First-principles data

Within r2SCAN, Zr₂LaKO₆ in #44 (remark: doubtful: it includes the strain energy of another functional's geometry) is found to have an energy relative to the Pmma structure of 33.64 meV/atom.
Within PBE, Bi in #194 (remark: doubtful: it includes the strain energy of another functional's geometry) is found to have an energy relative to the Pmma structure of 91.19 meV/atom.